Within detailed balance with unit sticking on optB88-vdW//rev-vdW-DF2, CHCF on the (111) surface of iridium (remark: the same calculation in rev-vdW-DF2 missed its lab check on binding energies) is found to have a lg(k_des/s⁻¹) at T = 200 °C of -20.2, a lg(k_des/s⁻¹) at T = 300 °C of -13.6 and a lg(k_des/s⁻¹) at T = 400 °C of -9.0.
Within detailed balance with unit sticking on r2SCAN+rVV10//rev-vdW-DF2, SiBr2Cl2 adsorbed on Si-terminated tetragonal MoSi2(112) (remark: the same calculation in rev-vdW-DF2 missed its lab check on binding energies) is found to have a lg(k_des/s⁻¹) at T = 200 °C of 12.1, a lg(k_des/s⁻¹) at T = 300 °C of 12.9 and a lg(k_des/s⁻¹) at T = 400 °C of 13.4.